Calculations on bis(cyclopentadienyl)dimethylhafnium adsorbed on AlN(0001) with θ(NH2) = 0.75 and θ(NH3) = 0.25 per top-layer Al atom (1.00 nm² surface unit cell) with ωB97M-V//r2SCAN+rVV10 (remark: not checked against measurements; the polar slab has an unscreened field) yield a molecular adsorption energy (negative if bound) of -0.80 eV.
Calculations on MoO2Cl2 adsorbed on a full inhibitor layer of trimethoxy(propyl)silane (bound by Si(nPr)(OMe)3 + H* → SiC5H13O2* + CH4O; 1.6 per nm²), less one molecule per cell, on amorphous Ta2O5 with 4.7 OH/nm² (1.27 nm² surface unit cell) with ωB97M-V//r2SCAN+rVV10 (remark: not checked against measurements; one patch of a glass that a learned potential made; the slab has a lower form) yield a molecular adsorption energy (negative if bound) of -1.20 eV.
Calculations on tricarbonyl(2,3-dimethylbutadiene)ruthenium adsorbed on Si(100)-(2×1):Cl with one Cl per dimer atom (1.18 nm² surface unit cell) with rev-vdW-DF2//r2SCAN+rVV10 (remark: not checked against measurements) yield a molecular adsorption energy (negative if bound) of -0.47 eV.
With r2SCAN+rVV10, we obtain for (1-ethyl-1,4-cyclohexadiene)(ethylbenzene)ruthenium adsorbed on a full inhibitor layer of ethanol (bound by EtOH → C2H5O* + ½ H2; 5.7 per nm²) on bare ruthenium(0001) (1.57 nm² surface unit cell) (remark: not checked against measurements) a molecular adsorption energy (negative if bound) of -0.76 eV.
Calculations on dicarbonyl(cyclopentadienyl)cobalt adsorbed on amorphous Al2O3 with 7.2 OH/nm² (1.11 nm² surface unit cell) with ωB97M-V//r2SCAN+rVV10 (remark: not checked against measurements; includes a surface proton's move; one patch of a glass that a learned potential made; the slab has a lower form) yield a molecular adsorption energy (negative if bound) of -0.89 eV.
With r2SCAN+rVV10, we obtain for bis(ethylcyclopentadienyl)ruthenium adsorbed on a full inhibitor layer of methanethiol (bound by MeSH → CH3S* + ½ H2; 6.1 per nm²) on bare copper(111) (1.48 nm² surface unit cell) (remark: not checked against measurements) a molecular adsorption energy (negative if bound) of -0.75 eV.
With r2SCAN+rVV10, we obtain for bis(ethylcyclopentadienyl)ruthenium adsorbed on a full inhibitor layer of 2,2,6,6-tetramethyl-3,5-heptanedione (enol) (bound by Hthd + NH2* → C11H19O2* + NH3; 1.7 per nm²), less one molecule per cell, on a-Si3N4 surface bearing 4.3 NH2 groups and 4.3 NH groups per nm² (1.16 nm² surface unit cell) (remark: not checked against measurements; crowded by its periodic images; one patch of a glass that a learned potential made; the reference layer relaxed to a lower form; the slab has a lower form) a molecular adsorption energy (negative if bound) of -1.05 eV.
With rev-vdW-DF2//r2SCAN+rVV10, we obtain for trimethoxy(phenyl)silane adsorbed on amorphous HfO2 with 6.7 OH per nm² (1.19 nm² cell) (remark: not checked against measurements; includes a surface proton's move; one patch of a glass that a learned potential made) a molecular adsorption energy (negative if bound) of -1.35 eV.
Calculations on NH3 adsorbed on a full inhibitor layer of (dimethylamino)trimethylsilane (bound by SiMe3(NMe2) → SiC5H14N* + ½ H2; 2.0 per nm²) on bare tungsten(110) (1.48 nm² surface unit cell) with rev-vdW-DF2//r2SCAN+rVV10 (remark: r2SCAN+rVV10 missed its lab check on layers' densities and losses; includes a rearrangement of the surface) yield a molecular adsorption energy (negative if bound) of -0.32 eV.
With optB88-vdW//r2SCAN+rVV10, we obtain for (cyclopentadienyl)tris(dimethylamido)hafnium adsorbed on a-WO3 with 4.1 OH/nm² (W native oxide model) (1.46 nm² surface unit cell) (remark: not checked against measurements; one patch of a glass that a learned potential made) a molecular adsorption energy (negative if bound) of -1.84 eV.
With r2SCAN+rVV10, we obtain for acetic acid adsorbed on Cu2O(100) with 5.6 bridging OH/nm² (model of native copper oxide) (1.43 nm² surface unit cell) (remark: not checked against measurements) a molecular adsorption energy (negative if bound) of -0.94 eV.
With optB88-vdW//r2SCAN+rVV10, we obtain for Ge2H6 adsorbed on hydrogen-passivated Si0.5Ge0.5(100)-(2×1) surface with a single H on every dimer atom (1.22 nm² surface unit cell) (remark: not checked against measurements; one random arrangement of the alloy) a molecular adsorption energy (negative if bound) of -0.46 eV.